First-principles data

* In₄SbTe₃ (I4/mmm): the bands' velocities (r2SCAN, with PBEsol's spin-orbit correction) ħω_p (r2SCAN, incl. any SOC correction) 6.01 eV